Simulation summary

## Y$_3$Ni$_3$Ga$_8$ [No. 8]
r2SCAN results
minimum Ni–Ga interatomic distance: 2.31 Å
nearest-neighbour Ga–Ga distance: 2.58 Å
minimum Y–Ga interatomic distance: 2.98 Å
minimum Y–Ni interatomic distance: 3.00 Å

## K$_2$IrAgH$_6$ [No. 164]
r2SCAN results
minimum Ir–H interatomic distance: 1.68 Å
minimum Ag–H interatomic distance: 2.24 Å
minimum K–H interatomic distance: 2.81 Å

## NaLiTl$_2$Te$_2$ [No. 72]
r2SCAN+rVV10 results
minimum Li–Te interatomic distance: 2.87 Å
minimum Na–Te interatomic distance: 3.08 Å
minimum Tl–Te interatomic distance: 3.23 Å

## C$_{10}$H$_7$N$_3$S$_2$ [No. 11]
r2SCAN+rVV10 results
minimum C–H interatomic distance: 1.08 Å
minimum C–N interatomic distance: 1.16 Å
nearest-neighbour C–C distance: 1.39 Å
minimum C–S interatomic distance: 1.73 Å

## La5Co6 [Cmmm]
r2SCAN results
nearest-neighbour Co–Co distance: 2.25 Å
minimum La–Co interatomic distance: 3.02 Å

## CoV$_2$O$_6$ [No. 15]
r2SCAN+U results
minimum V–O interatomic distance: 1.65 Å
minimum Co–O interatomic distance: 2.02 Å

## SnTa$_3$Te$_6$ [No. 193]
r2SCAN+rVV10 results
minimum Ta–Te interatomic distance: 2.78 Å
minimum Sn–Te interatomic distance: 3.10 Å

## C30H20Cl2 [P-1]
r2SCAN+rVV10 results
minimum C–H interatomic distance: 1.08 Å
nearest-neighbour C–C distance: 1.34 Å
minimum C–Cl interatomic distance: 1.74 Å

## BaAg$_3$ [No. 166]
r2SCAN results
nearest-neighbour Ag–Ag distance: 2.80 Å
minimum Ba–Ag interatomic distance: 3.33 Å

## SrSn$_2$GeBr$_8$ [No. 10]
r2SCAN+rVV10 results
minimum Ge–Br interatomic distance: 2.80 Å
minimum Sn–Br interatomic distance: 2.96 Å
minimum Sr–Br interatomic distance: 3.03 Å

## NbAu$_8$Al$_2$ [No. 12]
r2SCAN results
minimum Au–Al interatomic distance: 2.67 Å
minimum Nb–Au interatomic distance: 2.84 Å

## Cs$_3$Tl$_2$I$_2$Br$_5$ [No. 139]
r2SCAN+rVV10 results
minimum Tl–Br interatomic distance: 2.87 Å
minimum Tl–I interatomic distance: 3.10 Å
minimum Cs–Br interatomic distance: 3.78 Å

## SrPdGa6 [P4/mmm]
r2SCAN results
nearest-neighbour Ga–Ga distance: 2.48 Å
minimum Pd–Ga interatomic distance: 2.58 Å
minimum Sr–Ga interatomic distance: 3.34 Å

## CaLaGa [No. 63]
r2SCAN results
nearest-neighbour Ga–Ga distance: 2.63 Å
minimum Ca–Ga interatomic distance: 3.21 Å
minimum La–Ga interatomic distance: 3.23 Å

## Ca$_2$Rh$_2$Tl$_3$ [No. 12]
r2SCAN results
minimum Rh–Tl interatomic distance: 2.71 Å
minimum Ca–Rh interatomic distance: 2.97 Å

## CaLaNiFeO$_6$ [No. 7]
r2SCAN+U results
minimum Fe–O interatomic distance: 1.89 Å
minimum Ni–O interatomic distance: 1.98 Å
minimum Ca–O interatomic distance: 2.37 Å
minimum La–O interatomic distance: 2.42 Å

## C$_4$H$_5$N$_3$O$_2$ [No. 14]
r2SCAN+rVV10 results
minimum H–N interatomic distance: 1.05 Å
minimum C–H interatomic distance: 1.08 Å
minimum C–O interatomic distance: 1.22 Å
minimum C–N interatomic distance: 1.32 Å

## Pd7SnP2 [I4/mmm]
r2SCAN results
minimum Pd–P interatomic distance: 2.39 Å
minimum Pd–Sn interatomic distance: 2.82 Å

## Nb$_2$VS$_4$ [No. 12]
r2SCAN results
minimum V–S interatomic distance: 2.43 Å
minimum Nb–S interatomic distance: 2.44 Å

## ScAl [Pbam]
r2SCAN results
nearest-neighbour Al–Al distance: 2.73 Å
minimum Sc–Al interatomic distance: 2.95 Å

## NH4AuWSe4 [I-4]
r2SCAN+rVV10 results
minimum N–H interatomic distance: 1.03 Å
minimum W–Se interatomic distance: 2.35 Å
minimum Au–Se interatomic distance: 2.59 Å

## Na$_2$CrSb$_2$S$_6$ [No. 12]
r2SCAN results
minimum Cr–S interatomic distance: 2.42 Å
minimum Sb–S interatomic distance: 2.64 Å
minimum Na–S interatomic distance: 2.85 Å

## YMg2In3 [Cmmm]
r2SCAN results
minimum Mg–In interatomic distance: 3.12 Å
minimum Y–In interatomic distance: 3.19 Å

## Nb6PdAu [Pm-3]
r2SCAN results
nearest-neighbour Nb–Nb distance: 2.57 Å
minimum Nb–Pd interatomic distance: 2.90 Å
minimum Nb–Au interatomic distance: 2.91 Å